First-principles data

r2SCAN predicts that the indium–phosphorus complex (In_Cd–P_Te) in cubic cadmium telluride (net charge 0 e) has an average Bader charge of 3 Cd atoms 3.2 Å from the defect center of 0.61 e, an average Bader charge of 3 Te atoms 3.6 Å from the defect center of -0.61 e, an average Bader charge of 5 Te atoms 4.8 Å from the defect center of -0.60 e, an average Bader charge of 3 Te atoms 5.6 Å from the defect center of -0.60 e and an average Bader charge of 2 Cd atoms 6.0 Å from the defect center of 0.60 e. r2SCAN predicts that migration of the cadmium interstitial in Pd2Si (palladium silicide) (P-62m, hexagonal) has a q_Bader(Cd) at the transition state of 0.44 e, a m_Cd at the TS of 0 Bohr magnetons, a saddle-point relaxation volume of 39.4 Å3, a shortest Cd-Pd interatomic distance at the saddle point of 2.46 Å and a shortest Cd-Si interatomic distance at the saddle point of 2.48 Å. r2SCAN predicts that an added Cd atom in ZrN (zirconium mononitride) (Fm-3m, cubic) (on a N site, having kicked out the N atom) has a q_Bader(Cd) of -0.80 e, a μ(Cd) of 0 Bohr magnetons, a relaxation volume of 28.8 Å3, a minimum Cd-N distance of 2.05 Å and a minimum Cd-Zr distance of 2.49 Å. r2SCAN+rVV10 predicts that single Cd atom on freestanding 1T-ZrS2 monolayer with two S vacancies at nearest sites on opposite faces (relaxed adsorption geometry) has a QTAIM charge of Cd of 0.07 e and a shortest Cd-Zr distance of 3.15 Å. r2SCAN gives vacancy-mediated cadmium diffusion in CuAl2 (copper dialuminide) (I4/mcm, tetragonal) (substitutional on the Al site, paired with V_Al) a net atomic charge of Cd from Bader analysis, lowest-energy state of 0.11 e, a local magnetic moment on Cd in the most stable configuration of 0 Bohr magnetons, a ΔV_rel (ground state) of -0.2 Å3, a closest Cd-Cu contact in the lowest-energy structure of 2.75 Å and a closest Cd-Al contact in the lowest-energy structure of 2.95 Å. r2SCAN predicts that Cd migration by the vacancy mechanism in Ti3SiC2 (P63/mmc) (on Si's site, paired with a vacancy of Si) has a net atomic charge of Cd from Bader analysis, lowest-energy state of -0.70 e, a local magnetic moment on Cd in the most stable configuration of 0 Bohr magnetons, a ΔV_rel (ground state) of 8.0 Å3, a closest Cd-Ti contact in the lowest-energy structure of 2.77 Å and a closest Cd-Si contact in the lowest-energy structure of 3.00 Å. r2SCAN gives vacancy-mediated cadmium diffusion in RuSi (ruthenium monosilicide) (Pm-3m, cubic) (substitutional on the Si site, paired with V_Si) a q_Bader(Cd) at the transition state of 0.41 e, a m_Cd at the TS of 0 Bohr magnetons, a saddle-point relaxation volume of 7.6 Å3 and a shortest Cd-Ru interatomic distance at the saddle point of 2.41 Å. r2SCAN gives an added Cd atom in WC (P-6m2) (having taken the site of one C, which it pushed off) a q_Bader(Cd) of -0.18 e, a μ(Cd) of 0 Bohr magnetons, a relaxation volume of 21.0 Å3, a minimum Cd-C distance of 2.04 Å and a minimum Cd-W distance of 2.34 Å.